Computed values

Q: What does mBJ give for CO$_2$-III (space group Cmce, No. 64) (pressurized to 6 GPa)?
A: The effective mass of electrons is 1.40 m₀.

Q: What does SCAN give for SnSi$_3$O$_6$ (space group R3, No. 146)?
A: The effective mass of electrons is 1.39 m₀.

Q: What does GGA-PBEsol give for VYO$_4$ (space group I4$_1$/amd, No. 141)?
A: The effective mass of electrons is 1.10 m₀.

Task: estimate the DFT-LDA result for MoBaO$_4$ (space group I4$_1$/a, No. 88) (pressurized to 16 GPa).
Answer: effective mass of electrons 1.98 m₀

Q: What does GGA-PBEsol give for Hg$_3$BeS$_4$ (space group P$\bar{4}$3m, No. 215) (pressurized to 2 GPa)?
A: The effective mass of electrons is 0.09 m₀.

Q: What does DFT-LDA give for In3Sc2N5 (space group C2/m)?
A: The effective mass of electrons is 0.18 m₀.

Q: What does r²SCAN give for NbZnAgO$_4$ (space group I$\bar{4}$, No. 82) (ε$_{biax}$ = -0.75% in the (001) plane)?
A: The effective mass of electrons is 0.61 m₀.

Q: What does DFT-LDA give for C$_5$FeO$_5$ (space group C2/c, No. 15) (pressurized to 1.5 GPa)?
A: The effective mass of electrons is 4.32 m₀.

Task: estimate the GGA-PBEsol result for CuCsF$_6$ (space group R$\bar{3}$, No. 148) (ε$_{biax}$ = +0.5% in the (10$\bar{1}$0) plane) (remark: doubtful).
Answer: effective mass of electrons 2.89 m₀

Q: What does r2SCAN+D4 give for Ga$_8$Se$_5$S$_3$ (space group P3m1, No. 156)?
A: The effective mass of electrons is 0.23 m₀.

Task: estimate the GGA-PBEsol result for Cd2Zn3S3Se2 (space group R3m).
Answer: effective mass of electrons 0.11 m₀

Task: estimate the N12 result for Rb$_2$KCs$_3$O$_6$ (space group Imm2, No. 44) (ε$_{biax}$ = +2.4% in the (001) plane).
Answer: effective mass of electrons 0.67 m₀

Q: What does MS-PBEl give for Ga2Se2Te (space group I41md) (-0.5% biaxial strain in the (100) plane) (remark: doubtful)?
A: The effective mass of electrons is 0.19 m₀.

Q: What does DFT-LDA give for TaSrF$_7$ (space group P2$_1$/m, No. 11) (remark: doubtful)?
A: The effective mass of electrons is 4.98 m₀.

Task: estimate the rev-vdW-DF2 result for Bi2OS2 (space group P4/nmm).
Answer: effective mass of electrons 0.22 m₀

Q: What does GGA-PBEsol give for Ti$_3$SnPb$_2$O$_9$ (space group P4/mmm, No. 123) (pressurized to 4 GPa) (remark: doubtful)?
A: The effective mass of electrons is 0.61 m₀.